r²SCAN+rVV10 run on KTlGeS3 (space group C2/m) finished: nearest neighbours (Ge–S) = 2.17 Å, nearest neighbours (Tl–S) = 2.98 Å, nearest neighbours (K–S) = 3.25 Å
r²SCAN+U run on Fe2CuSr3O9 (space group P-3m1) finished: formation energy = -2.0 eV per atom
r2SCAN meta-GGA run on SrAg4P2 (space group R-3m) finished: elastic constant (C11) = 131 GPa, elastic constant (C12) = 66.3 GPa, elastic constant (C13) = 41.9 GPa, elastic constant (C33) = 102 GPa, elastic constant (C44) = 22.0 GPa, elastic constant (C14) = 16.6 GPa
r2SCAN meta-GGA run on Zn6TiHf (space group P-6m2) finished: states at Fermi level with spin-orbit coupling = 0.51 per eV per atom, cohesive energy with spin-orbit coupling = 2.65 eV/atom